First-principles data

Formula & Case & Theory & Remark & Relative lowering of the 300 K lattice thermal conductivity [%] & Extra thermal resistivity at T = 300 K [m K/kW] \\
\hline
4H-silicon carbide & point defect O$_{\mathrm{C}}$, 4H polytype, off-center O on the hexagonal C site, neutral charge state, defect concentration 1×10²⁰ cm⁻³, directionally averaged & HSE06 (partly with r2SCAN force constants) + T-matrix and Boltzmann transport & the same calculation in r2SCAN missed its lab check; from a small supercell, whose images affect the defect strongly & 66 & 4.1 \\